{"formula": "hydroxylated w-ZnO(0001) with a bridging OH coverage of 5.6 nm⁻²", "case": "surface Zn atom (bonded to 3 O; 1.4 Å below the adsorbate-free surface's top heavy atom) beside intact adsorbed SiH4, adsorbed at a surface density of 0.92 × 10¹⁴ per cm²", "xc": "r2SCAN ΔSCF on r2SCAN+rVV10 geometries", "remark": "its lab check passed, but had no case like this; the slab has an unscreened polarization field; the slab's own field lowers the top's lines by roughly 0.2 eV against the substrate's; its calibration, in a metal, may not carry over; at best metastable, as a reacted form is lower; a bond of the surface opens", "core-level Zn 2p3/2 binding energy (from the vacuum level of the adsorbate-free surface, calibrated to one measured line) [eV]": 1024.57}